- SrBa₂C₆F₅ (P3m1, no. 156): r2SCAN, for the best-conducting or the mean polarisation first plasmon energy E_p (best-conducting or mean polarisation) 2.15 eV
- VO (Pmmn, no. 59): HSE06 theoretical minimum direct band gap 3.59 eV
- LiRb₃Cl₄ (R3̄c, no. 167): HSE06 theoretical band-gap energy 6.15 eV
- PdMgF₆ (R3̄, no. 148): r2SCAN heat of formation -2.38 eV per atom
- cubic BAs, temperature: 300: Boltzmann equation in PBEsol mean κ_L at room temperature (BTE, PBEsol) 1245.94 W m⁻¹ K⁻¹, lattice thermal conductivity along the least conductive direction at room temperature (BTE, PBEsol) 1245.94 W m⁻¹ K⁻¹, max/min anisotropy ratio of κ_lat at room temperature from Boltzmann transport calculations using the PBEsol functional 1.00, phonon ⟨Γ/ω⟩ at room temperature (PBEsol, BTE) 0.03 %, ratio of off-diagonal to total phonon thermal conductivity at room temperature in a PBEsol BTE calculation 0.05 %; vs expt.: thermal conductivity = 1180 W/(m K) (zincblende, single crystal, 298 K, isotopically pure 11B, highest of many spots, time-domain thermoreflectance)
- Na2Li2B2O5 (Cmcm), (112) surface: r2SCAN surface formation energy 0.70 J/m²
- Ge₁₀Te₃ (Im3̄, no. 204): HSE06 theoretical band-gap energy 0.67 eV
- HgCu₂O₂ (P4₁2₁2, no. 92): HSE06 heat of formation -0.39 eV per atom